DFT results

CCSD(T)//ωB97X-D3(BJ) gives the dissociative (e,2e) reaction of gas-phase YOF leading to neutral YO and the F⁺ ion (remark: not checked against measurements) a thermochemical threshold energy at 0 K of 23.20 eV.